Calculated properties

transition-state theory with Eckart tunneling on ωB97M-V//ωB97X-D3(BJ) run on gas-phase protolysis Sc(MeCp)3 + HI → Sc(MeCp)2I + MeCpH, MeCpH: 1-methylcyclopentadiene (remark: this method missed its lab check on rates) finished: log10 rate constant (cm3 molecule-1 s-1, 100 °C, high-P limit) = -16.0, log10 rate constant (cm3 molecule-1 s-1, 200 °C, high-P limit) = -15.6, log10 rate constant (cm3 molecule-1 s-1, 300 °C, high-P limit) = -15.3, log10 rate constant (cm3 molecule-1 s-1, 400 °C, high-P limit) = -15.0
RPBE on rescaled r²SCAN geometries run on Al3Zr in I4/mmm, free-standing 0.71 nm thick (110) film, D023 structure, 5 atomic layers, both faces Al-terminated finished: Fermi-level DOS per atom = 0.550 states/(eV atom)
RPBE//rev-vdW-DF2 run on the reaction HCOOH* → HCO* + OH* on Rh(111) precovered with 2.5 Me-amd per nm², 1.57 nm² cell, Me-amd: N,N'-dimethylacetamidinate (remark: the barrier may be too high, as the path starts above the reactants' lowest state; the clean surface's value is doubtful; the clean surface's cell may differ in width) finished: ΔEa,app (covered − clean), with gas-phase reference states = 0.28 eV
binary-encounter-Bethe (BEB) theory on G0W0 levels//ωB97X-D3(BJ) run on gaseous MgH(NiPr2), name: (diisopropylamido)hydridomagnesium (remark: not checked against measurements) finished: electron-impact ionization rate constant (Maxwellian EEDF, Te = 2 eV) = 9.4e-16 m³/s, electron-impact ionization rate constant (Maxwellian EEDF, Te = 3 eV) = 6.2e-15 m³/s, electron-impact ionization rate constant (Maxwellian EEDF, Te = 5 eV) = 3.6e-14 m³/s, electron-impact ionization rate constant (Maxwellian EEDF, Te = 10 eV) = 1.8e-13 m³/s
PBEsol run on RuAl (CsCl-type) Σ7(321)[-111] STGB with Ti substituted for Ru, solute coverage of 1.0 nm⁻² (remark: not checked against measurements) finished: most-stable-site segregation energy, bulk RuAl same-site reference, negative when bound = -0.67 eV
r²SCAN+rVV10//rev-vdW-DF2 run on the reaction Ta((CH3)3CN)(N(CH3)2)2(NH2)* + H* → Ta((CH3)3CN)(N(CH3)2)(NH2)* + HN(CH3)2* on N-terminated ε-TaN(10-11) (remark: this method puts whole depositions too far uphill) finished: ΔEr (each adsorbed species calculated separately) = -0.02 eV
HSE06-D3(BJ)//r²SCAN+rVV10 with a CCSD(T) cluster correction run on α-quartz SiO2 (10-10) slab, vicinal silanol coverage 7.6 nm⁻², etch step (*O)2SiF2 + HF(g) + HF(g) → (*O)SiF3 + *OH + HF(g) (HF breaking the Si-O back bond, with a second HF as the proton's relay; once the site has reacted with 1 HF), cell area 1.31 nm² (remark: r2SCAN+rVV10 missed its lab check on barriers; a higher saddle may lie on the way) finished: activation energy from the adsorbed state = 2.08 eV, E(TS) − E(separated reactants) = 0.90 eV, energy barrier for the back reaction from the adsorbed product complex = 1.03 eV
r²SCAN molecular dynamics run on AlSb in F-43m, recoiling Sb atom, bonded to 4 Al, 144-atom cell at 0 K, kicked about 3° off [111], 68° from pointing at a bonded neighbour, on a line that passes 2.3 Å from the Al atom 4.6 Å ahead, one trajectory after a recoil of 13.1 eV finished: excess potential energy over the defect-free crystal at t = 7.68 fs = 0.41 eV, excess potential energy over the defect-free crystal at t = 10.18 fs = 0.64 eV, excess potential energy over the defect-free crystal at t = 15.28 fs = 1.15 eV, excess potential energy over the defect-free crystal at t = 23.14 fs = 1.89 eV, excess potential energy over the defect-free crystal at t = 34.1 fs = 2.99 eV, excess potential energy over the defect-free crystal at t = 52.11 fs = 5.66 eV
RPBE on rescaled r²SCAN geometries run on titanium mononitride in Fm-3m, No. 225, free-standing 1.26 nm diameter [111] nanowire, 96-atom Ti48N48 repeat unit, axial transport at 300 K (remark: not checked against measurements) finished: ballistic conductance G with a rigid -0.2 eV shift of the Fermi level = 4.89 G₀, ballistic conductance G with a rigid -0.1 eV shift of the Fermi level = 4.96 G₀, ballistic conductance G with a rigid +0.1 eV shift of the Fermi level = 5.19 G₀, ballistic conductance G with a rigid +0.2 eV shift of the Fermi level = 5.84 G₀
PBEsol ΔSCF on r²SCAN+rVV10 geometries run on bare Co(0001), surface Co atom (bonded to 9 Co, and to Zn of the adsorbate; level with the adsorbate-free surface's top heavy atom; one of 3 alike) beside the adsorbed product of the step ZnEt* → Zn* + Et* (earlier: ZnEt2 dissociates at its bond to Et), coverage 1.19 per nm² (remark: its lab check passed, but had no case like this; its calibration, in a metal, may not carry over; the product may have lower forms; about the mean of a spin-split line) finished: BE(Co 2p3/2) relative to the Fermi edge with single-line experimental calibration = 778.19 eV
HSE06 run on ordered Sc0.125Al0.875N in Cm, No. 8, iridium dopant on a scandium site, ordered alloy finished: distance between Ir and its nearest neighbor N in the -1 charge state = 2.08 Å, displacement of Ir from the lattice site in charge state -1 = 0.22 Å, distance between Ir and its nearest neighbor N in the -2 charge state = 2.02 Å, displacement of Ir from the lattice site in charge state -2 = 0.54 Å, distance between Ir and its nearest neighbor N in the -3 charge state = 2.06 Å, displacement of Ir from the lattice site in charge state -3 = 0.61 Å
r²SCAN ΔSCF on r²SCAN+rVV10 geometries run on clean m-HfO2(001), Cl atom (bonded to Ta, and to Hf of the surface; Cl-Ta 2.40 Å, Cl-surface Hf 2.85 Å) of intact adsorbed TaCl5, areal coverage of 0.95 per square nanometer (remark: its lab check passed, but had no case like this; the surface is metastable, as it has a lower form; at best metastable, as a reacted form is lower) finished: BE(Cl 2p3/2) relative to E_vac of the surface prior to adsorption (single-line experimental calibration) = 204.80 eV
r2SCAN run on zinc-blende GaAs in F-43m, Sn on Ga's site next to interstitial H, charge 0, atom: Sn with 1 H at 1.83 Å and 4 As at 2.59 to 2.83 Å, part of the defect finished: net Bader charge on Sn in the ground state = 0.99 e
RPBE run on O interface diffusion at the Cu(111) ∥ Ru(0001) CSL interface, surface cell ratio 13:12, misorientation 16.1°, Ru strain ε1 = -2.7%, ε2 = -2.7% (remark: the same calculation in r2SCAN missed its lab check; an idealized interface) finished: Em of interstitial O along [-101] = 0.91 eV, Em of interstitial O along [1-21] = 0.91 eV
r²SCAN+rVV10//rev-vdW-DF2 run on SiH2I on Si-terminated tetragonal MoSi2(112) with 1.8 C6H6 nm⁻² preadsorbed, supercell area of 1.65 nm² (remark: the same calculation in rev-vdW-DF2 missed its lab check on clean surfaces) finished: formation energy E_f with respect to gaseous SiH4, HI and H2 = -1.74 eV
LDA run on parallel-stacked CdI2-type ZnBr2-on-HfSe2 bilayer, AbC BcA, bottom-up stacking notation, uppercase anions, strained into a commensurate 1×1 cell (remark: not checked against measurements) finished: valence band edge referenced to the upper vacuum level = -5.470 eV, EC − E_vac,top = -5.225 eV
transition-state theory with Eckart tunneling on CCSD(T)//ωB97X-D3(BJ) run on protonolysis reaction WHCl5(g) + H2(g) → WH2Cl4(g) + HCl(g) (remark: the same calculation in ωB97M-V missed its lab check on rates; a lower saddle may exist; its basis overbinds saddles with such heavy atoms, so the barrier is probably too low) finished: log10 rate constant (cm3 molecule-1 s-1, 100 °C, high-P limit) = -24.9, log10 rate constant (cm3 molecule-1 s-1, 200 °C, high-P limit) = -22.2, log10 rate constant (cm3 molecule-1 s-1, 300 °C, high-P limit) = -20.4, log10 rate constant (cm3 molecule-1 s-1, 400 °C, high-P limit) = -19.1
rev-vdW-DF2 run on reaction Al(EtCp)* → Al* + (EtCp)* on Al-terminated NiAl(100) (remark: this method missed its lab check; the barrier may be far too high, as the path may not begin at the reactant's lowest pose) finished: ETS relative to the gas-phase reactant = -2.12 eV
r2SCAN run on F interstitial in amorphous In-Ga-Zn-O (In:Ga:Zn = 1:2:1), charge -1, as a fluoride ion, with F bonded to Zn at 1.97 Å, Ga at 1.99 Å, Zn at 2.10 Å (remark: a learned potential made the glass) finished: largest harmonic vibrational wavenumber with only the defect atoms free to move = 442 cm-1, AIM charge q(F) of that atom = -0.79 e
r²SCAN with semicore states run on amorphous In-Zn mixed oxide with a molar In-to-Zn ratio of 1:2, Zn atom (bonded to 4 O at 1.96 to 1.99 Å), undefected host, quenched structure no. 6 (remark: such values missed their lab check; a learned potential made the glass) finished: ⁶⁷Zn quadrupolar coupling constant C_Q = -10.4 MHz
HSE06-D3(BJ)//r²SCAN+rVV10 run on OH/H-terminated Si0.5Ge0.5(100) (OH on Si and H on Ge in each dimer, alternating sides of the row), etch step (*GeH)(*Si)2Si(OH) + HF(g) + H2O(g) → (*GeH)(*Si)SiF(OH) + *SiH + H2O(g) (HF breaking the Si-Si back bond, with H2O as the proton's relay), target Si bound before the step to O at 1.66 Å, Ge at 2.47 Å and two Si neighbours at 2.35 and 2.36 Å, 2.35 Å bond severed, in-plane cell area 1.22 nm² (remark: not checked against measurements; a better way to the gas may need less; one random arrangement of the alloy; other bonds change too) finished: desorption energy of the gas-phase product = 0.43 eV
HSE06 run on HfZrO4 in Pc, S on O's site, on the O site with 1 Hf + 2 Zr neighbours at a mean 2.11 Å, net spin 0 μB at charge 0 and 1 μB at charge -1, in a metastable form at charge 0 finished: mass-weighted lattice relaxation ΔQ between the 0 and -1 charge states = 1.91 amu^½ Å, maximum atomic displacement between charge states 0 and -1 = 0.18 Å
HSE06 run on Si vacancy near the SiO2/Si0.5Ge0.5(001) interface (Si0.5Ge0.5 strained to Si), 4.9 Å into Si0.5Ge0.5 from interface no. 1, site having 2 Ge and 2 Si atoms as bonding partners (remark: one site in one model; shallow levels aren't counted; a nearby site is lower; a lower state of another sort isn't counted; a broken-symmetry spin state) finished: preferred charge state in the p-type limit (Fermi level at the Si0.5Ge0.5 VBM) = 0.00 e, q(EF = E_CBM), Si0.5Ge0.5 = -2 e
DD-r²SCAN run on 4H-silicon carbide in P63mc, No. 186, pair made of a chlorine dopant on a carbon site and interstitial carbon, h configuration on the C sublattice, M(q = 0) = 1 μ_B, M(q = -1) = 0 μ_B (remark: it has rearranged away from the named sites; such values missed their lab check) finished: emission bandwidth at 0 K for hole capture by a center of charge -1 = 0.48 eV